Computed values

Within r2SCAN+rVV10, orthorhombic As2 Mn1 Sr2 (Ibam, #72) is found to have a strontium electric field gradient (Vzz) of -2.21 ×10²¹ V/m², a ηQ(Sr) of 0.37, a magnitude of e²qQ/h at the Sr site of 16.3 MHz, a highest pure quadrupole resonance frequency of strontium of 2.69 MHz, a manganese electric field gradient (Vzz) of -0.98 ×10²¹ V/m² and a ηQ(Mn) of 0.56.